Calculated properties

Cd$_4$MgSeTe$_4$ (No. 119)
functional: HSE06
ΔH$_f$: -0.71 eV atom⁻¹

KIF$_2$ (No. 194)
functional: PET-MAD-S 1.6 (machine-learned potential)
wavenumber of the lowest-lying optical phonon at the Brillouin zone centre (negative if imaginary): -37.94 1/cm